Computed values

When holes in the valence band of AsP3 in Cm is calculated with HSE06 + SOC, the Seebeck coefficient at 600 K and a carrier concentration of 1e+18 cm⁻³ is 348 μV/K, the Seebeck coefficient at 600 K and a carrier concentration of 1e+19 cm⁻³ is 383 μV/K, the Seebeck coefficient at 600 K and a carrier concentration of 1e+20 cm⁻³ is 193 μV/K and the Seebeck coefficient at 600 K and a carrier concentration of 1e+21 cm⁻³ is 48 μV/K. We ran HSE06 + SOC on holes in BeCN2 in I-4m2 and found that its Seebeck coefficient at 600 K and a carrier concentration of 1e+18 cm⁻³ is 688 μV/K, its Seebeck coefficient at 600 K and a carrier concentration of 1e+19 cm⁻³ is 490 μV/K, its Seebeck coefficient at 600 K and a carrier concentration of 1e+20 cm⁻³ is 294 μV/K and its Seebeck coefficient at 600 K and a carrier concentration of 1e+21 cm⁻³ is 118 μV/K.